rev-vdW-DF2 run on solid Cr(C2HF2N)(CO)5 (C2HF2N has SMILES [C-]#[N+]C(F)F), P-1 phase, molecular solid, 2 formula units in each primitive cell finished: mean bond length ⟨d(Cr–C)⟩ = 1.897 angstrom, shortest O···H contact between neighbouring molecules = 2.34 angstrom, shortest F···C contact between neighbouring molecules = 3.11 angstrom, shortest O···C contact between neighbouring molecules = 3.16 angstrom, shortest Cr···F contact between neighbouring molecules = 3.92 angstrom